{"formula": "Ba1 Hf1 N2", "sg": "P4/nmm, no. 129", "case": "hafnium self-interstitial (Hf_i)", "xc": "r2SCAN with HSE06 band edges", "remark": "further charges may be stable", "transition level above valence band (+1/0) [eV]": 2.28, "transition level below conduction band (+1/0) [eV]": 0.01}
{"formula": "O20 Sn7 Ti3", "sg": "Cmmm, no. 65", "case": "substitutional antimony on the tin site (Sb_Sn), crystallographic site 4l, atomic coordinates 0, 0.5, 0.1", "xc": "HSE06", "transition level above valence band (+1/0) [eV]": 3.12, "transition level below conduction band (+1/0) [eV]": 0.59}
{"formula": "Ag1 I3 O8", "sg": "Pnc2, no. 30", "case": "substitutional chlorine on the oxygen site (Cl_O), multiplicity 4, Wyckoff letter c, fractional position 0.08, 0.25, 0.41", "xc": "HSE06", "transition level above valence band (+1/-1) [eV]": 1.95, "transition level below conduction band (+1/-1) [eV]": 1.78}
{"formula": "S1 Te4 Zn5", "sg": "Imm2, no. 44", "case": "antisite sulfur on the zinc sublattice (S_Zn), on the 2a site, fractional coordinates 0, 0, 0", "xc": "HSE06", "remark": "further charges may be stable", "transition level above valence band (0/-2) [eV]": 1.19, "transition level below conduction band (0/-2) [eV]": 0.77}
{"formula": "o-HfO2", "sg": "Pca21, no. 29", "case": "lanthanum-yttrium pair (La_Hf–Y_Hf)", "xc": "HSE06", "remark": "the host may rearrange around La_Hf–Y_Hf(+1)", "transition level above valence band (+1/0) [eV]": 0.56, "transition level below conduction band (+1/0) [eV]": 5.53}
{"formula": "monoclinic Cu2GeS3", "sg": "Cc, no. 9", "case": "copper self-interstitial (Cu_i)", "xc": "r2SCAN with HSE06 band edges", "remark": "further charges may be stable", "transition level above valence band (+1/-1) [eV]": 1.18, "transition level below conduction band (+1/-1) [eV]": 0.02}
{"formula": "Na3 O6 Rb2 Re1", "sg": "C2/m, no. 12", "case": "missing oxygen atom (V_O), atomic position 4i: 0.3, 0, 0.67", "xc": "HSE06", "remark": "further charges may be stable", "transition level above valence band (+2/+1) [eV]": 2.03, "transition level below conduction band (+2/+1) [eV]": 1.51}
{"formula": "Ag1 In1 Te4 Zn2", "sg": "I-42m, no. 121", "case": "missing tellurium atom (V_Te)", "xc": "r2SCAN+rVV10 with HSE06 band edges", "transition level above valence band (+2/0) [eV]": 0.21, "transition level below conduction band (+2/0) [eV]": 1.32, "transition level above valence band (0/-2) [eV]": 1.29, "transition level below conduction band (0/-2) [eV]": 0.24}
{"formula": "α-SrCN2", "case": "missing strontium atom (V_Sr)", "xc": "r2SCAN with HSE06 band edges", "remark": "further charges may be stable", "transition level above valence band (-1/-2) [eV]": 1.91, "transition level below conduction band (-1/-2) [eV]": 2.93}
{"formula": "zincblende GaAs", "sg": "F-43m, no. 216", "case": "zinc-vacancy pair (Zn_Ga–V_As)", "xc": "r2SCAN", "transition level above valence band (+2/0) [eV]": 0.07}
{"formula": "chalcopyrite MgSiP2", "case": "missing silicon atom (V_Si)", "xc": "HSE06", "transition level above valence band (+2/+1) [eV]": 0.85, "transition level below conduction band (+2/+1) [eV]": 1.15, "transition level above valence band (+1/0) [eV]": 0.96, "transition level below conduction band (+1/0) [eV]": 1.04}
{"formula": "rutile (TiO2)", "case": "magnesium-niobium pair (Mg_Ti–Nb_Ti)", "xc": "HSE06", "remark": "sensitive to the host's soft mode; the host may rearrange around Mg_Ti–Nb_Ti(+1)", "transition level above valence band (+1/-1) [eV]": 0.42, "transition level below conduction band (+1/-1) [eV]": 2.96}
{"formula": "Ba2Nb2O7", "sg": "Cmc21", "case": "V on Nb's site, site 4a at 0 0.34 0.45", "xc": "HSE06", "transition level above valence band (0/-1) [eV]": 2.77, "transition level below conduction band (0/-1) [eV]": 1.48}
{"formula": "chalcopyrite ZnGeAs2", "sg": "I-42d, no. 122", "case": "substitutional aluminum on the germanium site (Al_Ge)", "xc": "HSE06", "transition level above valence band (0/-1) [eV]": 0.01, "transition level below conduction band (0/-1) [eV]": 1.02}
{"formula": "α-La2S3", "case": "substitutional hafnium on the lanthanum site (Hf_La), multiplicity 4, Wyckoff letter c, fractional position 0.26, 0.25, 0.96", "xc": "r2SCAN+rVV10 with HSE06 band edges", "transition level above valence band (+1/0) [eV]": 1.71, "transition level below conduction band (+1/0) [eV]": 0.02}
{"formula": "As3 Ga4 Sb1", "sg": "P-43m, no. 215", "case": "substitutional carbon on the arsenic site (C_As)", "xc": "r2SCAN+rVV10 with HSE06 band edges", "transition level above valence band (0/-1) [eV]": 0.03, "transition level below conduction band (0/-1) [eV]": 0.80}
{"formula": "cubic Y2O3", "sg": "Ia-3, no. 206", "case": "germanium-hydrogen pair (Ge_Y–H_i)", "xc": "r2SCAN", "transition level above valence band (+2/0) [eV]": 2.49, "transition level above valence band (0/-2) [eV]": 3.29}
{"formula": "alpha-Si3N4", "case": "substitutional calcium on the silicon site (Ca_Si), multiplicity 6, Wyckoff letter c, fractional position 0.08, 0.51, 0", "xc": "DD-RSH-CAM", "remark": "further charges may be stable", "transition level above valence band (+4/+1) [eV]": 1.25, "transition level below conduction band (+4/+1) [eV]": 6.04, "transition level above valence band (+1/0) [eV]": 1.43, "transition level below conduction band (+1/0) [eV]": 5.87, "transition level above valence band (0/-1) [eV]": 1.83, "transition level below conduction band (0/-1) [eV]": 5.47}
{"formula": "Ca2 O8 Se3", "sg": "P-1, no. 2", "case": "lithium interstitial defect (Li_i)", "xc": "HSE06", "remark": "further charges may be stable", "transition level above valence band (+1/0) [eV]": 2.89, "transition level below conduction band (+1/0) [eV]": 2.04}
{"formula": "B4 Ho1 Mo1", "sg": "Pbam, no. 55", "case": "substitutional silicon on the boron site (Si_B), 4h position, fractional coordinates 0.21, 0.81, 0.5", "xc": "r2SCAN with HSE06 band edges", "remark": "further charges may be stable; 4f levels left out", "transition level above valence band (+1/0) [eV]": 0.50, "transition level below conduction band (+1/0) [eV]": 0.01}
{"formula": "gurimite (Ba3V2O8)", "case": "substitutional carbon on the oxygen site (C_O), multiplicity 6, Wyckoff letter c, fractional position 0, 0, 0.33", "xc": "r2SCAN with HSE06 band edges", "transition level above valence band (+1/-1) [eV]": 3.50, "transition level below conduction band (+1/-1) [eV]": 1.88, "transition level above valence band (-1/-2) [eV]": 3.94, "transition level below conduction band (-1/-2) [eV]": 1.44}
{"formula": "Ga4 O7 Sn1", "sg": "Pmn21, no. 31", "case": "antisite gallium on the tin sublattice (Ga_Sn)", "xc": "r2SCAN with HSE06 band edges", "transition level above valence band (+1/0) [eV]": 2.12, "transition level below conduction band (+1/0) [eV]": 1.78, "transition level above valence band (0/-1) [eV]": 2.51, "transition level below conduction band (0/-1) [eV]": 1.39}
{"formula": "O7 Se1 Te2", "sg": "Pmn21, no. 31", "case": "substitutional manganese on the tellurium site (Mn_Te)", "xc": "r2SCAN+rVV10 with HSE06 band edges", "remark": "further charges may be stable", "transition level above valence band (0/-1) [eV]": 1.95, "transition level below conduction band (0/-1) [eV]": 2.60, "transition level above valence band (-1/-2) [eV]": 2.43, "transition level below conduction band (-1/-2) [eV]": 2.12, "transition level above valence band (-2/-3) [eV]": 3.23, "transition level below conduction band (-2/-3) [eV]": 1.32}
{"formula": "Mg2 P2 Se6", "sg": "R-3, no. 148", "case": "hydrogen interstitial defect (H_i)", "xc": "r2SCAN+rVV10 with HSE06 band edges", "transition level above valence band (+1/-1) [eV]": 1.32, "transition level below conduction band (+1/-1) [eV]": 1.69}
{"formula": "w-AlN", "case": "substitutional cerium on the aluminum site (Ce_Al)", "xc": "DD-RSH-CAM", "transition level above valence band (+1/0) [eV]": 3.14, "transition level below conduction band (+1/0) [eV]": 3.33}
{"formula": "B1 MgO", "case": "gallium-hydrogen pair (Ga_Mg–H_i)", "xc": "r2SCAN", "transition level above valence band (+2/0) [eV]": 3.28, "transition level above valence band (0/-2) [eV]": 5.46}
{"formula": "monoclinic ZrO2", "sg": "P21/c", "case": "Nb on Zr's site next to interstitial O", "xc": "r2SCAN", "remark": "Nb_Zr–O_i(-3) is lower with its parts further apart; the host may rearrange around Nb_Zr–O_i(-3)", "transition level above valence band (-2/-3) [eV]": 3.85}
{"formula": "Ca1 F4 Sr1", "sg": "R-3m, no. 166", "case": "hydrogen interstitial defect (H_i)", "xc": "HSE06", "transition level above valence band (+1/-1) [eV]": 6.03, "transition level below conduction band (+1/-1) [eV]": 3.01}
{"formula": "B1 Ba1 F1 O3 Zn1", "sg": "P-6, no. 174", "case": "missing oxygen atom (V_O)", "xc": "HSE06", "remark": "further charges may be stable", "transition level above valence band (+2/0) [eV]": 3.03, "transition level below conduction band (+2/0) [eV]": 2.45}
{"formula": "As26 Ga27 N1", "sg": "P1, no. 1", "case": "substitutional silicon on the gallium site (Si_Ga), on the 1a site, fractional coordinates 0.26, 0.52, 0.93", "xc": "r2SCAN with HSE06 band edges", "transition level above valence band (+1/0) [eV]": 1.06, "transition level below conduction band (+1/0) [eV]": 0.01}
{"formula": "Al1 Ba3 F9", "sg": "Pnma, no. 62", "case": "missing fluorine atom (V_F), multiplicity 4, Wyckoff letter c, fractional position 0.36, 0.25, 0.65", "xc": "HSE06", "transition level above valence band (+1/0) [eV]": 6.76, "transition level below conduction band (+1/0) [eV]": 2.19, "transition level above valence band (0/-1) [eV]": 7.97, "transition level below conduction band (0/-1) [eV]": 0.98}
{"formula": "Cu2CdSiSeS3", "sg": "Cm", "case": "Cu vacancy", "xc": "HSE06", "transition level above valence band (0/-1) [eV]": 0.12, "transition level below conduction band (0/-1) [eV]": 1.97}